{"compound": "HfCu2S3", "space_group": "C2/m", "system": "(110) surface plane, 7.2 Å film", "method": "LDA", "calculated bandgap energy [eV]": 1.11}